crystal  space group  method  elastic tensor component C$_{33}$ [GPa]  elastic tensor component C$_{44}$ [GPa]  polycrystalline Poisson's ratio ν (Hill average)  polycrystalline P-wave velocity [km s⁻¹]  S-wave velocity of the polycrystalline material [km s⁻¹]  Debye temperature from elastic constants [K]
Nb2Ni  I4/mcm  DFT (PBEsol)  332.2  68.12  0.358  5.769  2.716  367.0